formula & system & theory & remark & result \\
\hline
freestanding ZrO2 membrane with (011) faces and 6 cation layers, derived from the polar oIII polymorph (Pca2_1) & polar axis c, bare & HSE06 on r2SCAN+rVV10 geometries & this method missed its lab check; it may have no barrier to the lower form; only metastable; the k-mesh can miss a band edge & depth of the bulk valence band maximum below the vacuum level of the positive polar face 6.62 eV; IP (bulk VBM, P⁻ surface) 7.79 eV \\
vacuum-separated Hf0.5Zr0.5O2 (001) slab containing 6 cation planes and constructed from the antipolar orthorhombic structure (space group Pbca) & indexed on a 10.0 × 5.2 × 5.1 Å cell, Hf and Zr in alternate planes, at +3% biaxial strain, bare & r2SCAN+rVV10 & not checked against measurements; it may have no barrier to the lower form; only metastable; the k-mesh can miss a band edge & IE (higher-E_vac face) 8.10 eV; E_vac − E_VBM at the surface with the lower E_vac 7.94 eV; electron affinity of the surface with the higher vacuum level 4.10 eV; electron affinity of the surface with the lower vacuum level 3.93 eV \\
a free-standing (110) film of 8 cation layers cut from tetragonal (P42/nmc) HfO2 & indexed on a 3.6 × 3.6 × 5.2 Å cell, bare & HSE06 on r2SCAN+rVV10 geometries & not checked against measurements; it may have no barrier to the lower form; only metastable; the k-mesh can miss a band edge & IE (higher-E_vac face) 8.26 eV; E_vac − E_VBM at the surface with the lower E_vac 8.18 eV; electron affinity of the surface with the higher vacuum level 3.04 eV; electron affinity of the surface with the lower vacuum level 2.96 eV \\